DFT results

According to PBEsol, orthorhombic KTlSe3 in Cmc2_1, orthorhombic (remark: doubtful: the gap is so narrow that the bands may be inverted) has a hole effective mass (harmonic mean over directions) of 0.651 mₑ. According to MS-B86bl, tetragonal AlGaTeSe4 in I-4, tetragonal has a hole effective mass (harmonic mean over directions) of 1.156 mₑ and a ΔE_mix vs. I4/m Al2TeSe4 and I4/m Ga2TeSe4 of 1.020 meV per atom. According to r²SCAN, orthorhombic NaAcPb2SeS3 in Imm2, orthorhombic has a hole effective mass (harmonic mean over directions) of 0.463 mₑ and a ΔE_mix vs. I-4m2 NaAcPb2S4 and I-4m2 NaAcPb2Se4 of 16.23 meV per atom. According to r²SCAN+D3(BJ), triclinic NbSe2Cl2 in P-1, triclinic has a hole effective mass (harmonic mean over directions) of 2.287 mₑ. At the LDA level, rhombohedral ScGeBiTe4 in R3m, rhombohedral shows a hole effective mass (harmonic mean over directions) of 0.405 mₑ. At the mBJ level, orthorhombic RbKPtTe2 in Imm2, orthorhombic (remark: doubtful) shows a hole effective mass (harmonic mean over directions) of 2.062 mₑ. According to LDA, triclinic SnGeSe2S2 in P1, triclinic has a hole effective mass (harmonic mean over directions) of 0.531 mₑ. At the PBEsol level, monoclinic Zn4SeTeS2 in Cm, monoclinic shows a hole effective mass (harmonic mean over directions) of 0.299 mₑ, a VRH shear modulus G of 28.50 GPa, a polycrystalline Young's modulus (Hill) of 74.65 GPa, a highest phonon frequency at q = 0 for the cell used in the calculation of 299.8 cm⁻¹, a ΔE_mix vs. Cm Zn4SeTe3 and Cm Zn4SeS3 of 34.80 meV per atom and a Poisson's ratio (Voigt–Reuss–Hill average) of 0.310. According to r²SCAN, tetragonal K2MnCl4Br2 in I4/mmm, tetragonal (remark: doubtful) has a hole effective mass (harmonic mean over directions) of 1.255 mₑ. According to r²SCAN, trigonal Cd5ZnS2Se4 in P31m, trigonal has a hole effective mass (harmonic mean over directions) of 0.323 mₑ. According to PBEsol, orthorhombic InAl4AsP4 in Imm2, orthorhombic has a hole effective mass (harmonic mean over directions) of 0.415 mₑ. According to rev-vdW-DF2, orthorhombic B3PN2 in Cmcm, orthorhombic has a hole effective mass (harmonic mean over directions) of 0.223 mₑ. At the r²SCAN+D3(BJ) level, a free-standing 2D crystal of rhombohedral VTe2H in R3m, rhombohedral (2-layer-thick film) shows a hole effective mass (harmonic mean over directions) of 0.356 mₑ. According to PBEsol, rhombohedral CaAlGaB2O7 in R3c, rhombohedral (remark: doubtful) has a hole effective mass (harmonic mean over directions) of 6.309 mₑ. According to AK13, trigonal MgCd2Hf3N6 in P31m, trigonal has a hole effective mass (harmonic mean over directions) of 0.523 mₑ. According to TASK, orthorhombic NiPt3S4 in Fmmm, orthorhombic (remark: doubtful: the gap is so narrow that the bands may be inverted) has a hole effective mass (harmonic mean over directions) of 0.440 mₑ.